r²SCAN gives Al3IrNb12 (space group Pmmm) a real dielectric function ε_1(633 nm) of -6.5 and an imaginary part of the dielectric function at 633 nm of 33.

r²SCAN predicts that orthorhombic cobalt diantimonide has a real dielectric function ε_1(633 nm) of 23 and an imaginary part of the dielectric function at 633 nm of 22.